Simulation summary

| Crystal | System | Functional | Saddle-point distance R(Sn···O) of the bond formed in the reaction [Å] | Saddle-point distance R(H···O) of the bond formed in the reaction [Å] | Saddle-point distance R(H···N) of the bond formed in the reaction [Å] | Transition-state O-H bond length, shorter of the two bonds broken [Å] | Interatomic O-H distance at the TS for the longer of two bonds that break [Å] | Saddle-point distance R(Sn···N) of the bond broken in the reaction [Å] |
|---|---|---|---|---|---|---|---|---|
| α-cristobalite SiO2(101) with 4.9 single silanols per nm² | reaction O-Sn(iPr)(NMe2)2* + H2O → O-Sn(iPr)(NMe2)(OH)* + HNMe2 (co-reactant's ligand exchange; following O-H* + Sn(iPr)(NMe2)3 → O-Sn(iPr)(NMe2)2* + HNMe2; the grafted Sn is bonded to one O of the surface), 1.63 nm² cell | r2SCAN+rVV10 | 2.58 | 1.55 | 1.32 | 1.02 | 1.16 | 2.12 |